{"formula": "reaction Ru(PhEt)(chd)* → Ru(cyclo[CH2CHCHCHCHCH])(PhEt)* + H* on Ru(10-15) precovered with 1.2 PhEt per nm²", "case": "1.69 nm² cell, PhEt: ethylbenzene, chd: 1,3-cyclohexadiene", "xc": "harmonic transition-state theory on r²SCAN+rVV10//rev-vdW-DF2", "remark": "the same calculation in rev-vdW-DF2 missed its lab check on clean surfaces' barriers; may be too fast, as any rise to the separated fragments isn't counted", "log10 of the reaction probability per collision from the gas (300 °C, if the layer doesn't block it)": 0.0}
{"formula": "the reaction N2H4* → NH2NH* + H* on Mo(321) precovered with 6.3 I per nm²", "case": "1.11 nm² cell", "xc": "harmonic transition-state theory on rev-vdW-DF2", "remark": "this method missed its lab check on clean surfaces' barriers; the barrier may be too high, as the path starts above the reactants' lowest state; any barrier to entering the layer is left out", "log10 of the reaction probability per collision from the gas (300 °C, if the layer doesn't block it)": 0.0}
{"formula": "reaction Ir(cod)(Cp)* → Ir(cyclo[CCH2CH2CHCHCH2CH2CH])(Cp)* + H* on Ir(111) precovered with 7.4 O per nm²", "case": "1.61 nm² cell, cod: 1,5-cyclooctadiene", "xc": "harmonic transition-state theory on r²SCAN+rVV10//rev-vdW-DF2", "remark": "the same calculation in rev-vdW-DF2 missed its lab check on clean surfaces' barriers; the barrier may be too high, as the path starts above the reactants' lowest state; any barrier to entering the layer is left out; may be too fast, as any rise to the separated fragments isn't counted", "log10 of the reaction probability per collision from the gas (300 °C, if the layer doesn't block it)": -0.1}
{"formula": "reaction Rh(C2H4)2(acac)* → Rh(C2H4)2* + acac* on Rh(211) precovered with 5.6 Al per nm²", "case": "1.78 nm² cell, acac: acetylacetonate", "xc": "harmonic transition-state theory on RPBE//rev-vdW-DF2", "remark": "may be too fast, as any rise to the separated fragments isn't counted", "log10 of the reaction probability per collision from the gas (300 °C)": -3.0}